[DFT (r2SCAN)] Si_C near the nitrided SiO2/4H-SiC(11-20) heterointerface, distance to interface 2: 6.8 Å, within 4H-SiC, site coordination: 4 Si (remark: one site in one model; the same calculation in HSE06 missed its lab check): effective correlation energy U_eff at charge state +1 = 0.38 eV